CuZn (Pm-3m) (on the lattice of AuZn) was studied in DFT-PBEsol, where its avg. NN distance r_NN equals 2.709 Å and its mean Cu-site bond distance (CN = 8) equals 2.709 Å. Zr3W2Si3 (P63/mcm, No. 193) (+1.8% [11-20]/[1-100] shear strain) was studied in DFT-PBEsol, where its avg. NN distance r_NN equals 2.659 Å, its distance from silicon to the closest atom in its first coordination shell equals 2.665 Å and its maximum first-shell bond length around silicon equals 3.059 Å.